DFT results

InAl3P4 (P-43m), Rh on In's site, an ordered alloy by r2SCAN => net atomic charge of Rh from Bader analysis, defect charge state +2 0.03 e, net atomic charge of Rh from Bader analysis, defect charge state +1 0.05 e, net atomic charge of Rh from Bader analysis, defect charge state -1 0.07 e, net atomic charge of Rh from Bader analysis, defect charge state -2 -0.07 e